TlInCl2 in Pmmn
functional: r2SCAN+rVV10
magnetic moment per atom: 0.0 Bohr magnetons per atom

Al2UO6 in C2/m
functional: r2SCAN
magnetic moment per atom: 0.0 Bohr magnetons per atom

CsAgPdCl6 in F-43m
functional: r2SCAN
magnetic moment per atom: 0.0 Bohr magnetons per atom

Ti₂N₂IBr in Cmcm, no. 63
functional: r2SCAN+D4
magnetic moment per atom: 0.0 Bohr magnetons per atom

Ca₂RhBN₂ in P4/mmm, no. 123
functional: r2SCAN
magnetic moment per atom: 0.0 Bohr magnetons per atom

NaPbOBr in P4/nmm, no. 129
functional: r2SCAN+rVV10
magnetic moment per atom: 0.0 Bohr magnetons per atom

SrTiN₂ in P4/nmm, no. 129
functional: r2SCAN+rVV10
magnetic moment per atom: 0.0 Bohr magnetons per atom

AlSiSe3 in R-3
functional: r2SCAN+rVV10
magnetic moment per atom: 0.0 Bohr magnetons per atom